Calculations on Ni$_9$CdIn$_2$ [P$\bar{3}$m1] with PBEsol yield a net spin moment of 0.23 μ_B/atom.
Calculations on TiIrCu$_2$ [P4/nmm] with r2SCAN yield an atomic volume of 13.4 Å³/atom.